BaNi2Ti2O7 in #139 by r²SCAN (remark: not the ground state) => cell volume per atom 11 Å³/atom
InGa2P2Sb in #8 by r²SCAN => cell volume per atom 25 Å³/atom
HfPt3S8 in #164, under biaxial strain of -3% in the (0001) plane by MACE-MPA-0+D3(BJ) (machine-learned potential) => cell volume per atom 19 Å³/atom
La4Mg3Ga in #166, [1-100] axis strained uniaxially by +1.5% by PBEsol => cell volume per atom 29 Å³/atom